| formula | theory | remark | energy change of the surface reaction, each species adsorbed on its own [eV] |
|---|---|---|---|
| the reaction HCHO* → HCO* + H* on Rh(111) | rev-vdW-DF2 | not checked against measurements | -0.52 |
| CH3N(C)CHCN(CH2)CH3* dissociation to CH3N(C)CHCN(CH)CH3* + H* at the (0001) surface of cobalt | r2SCAN+rVV10//rev-vdW-DF2 | not checked against measurements; its magnetic state may differ from rev-vdW-DF2's | -0.06 |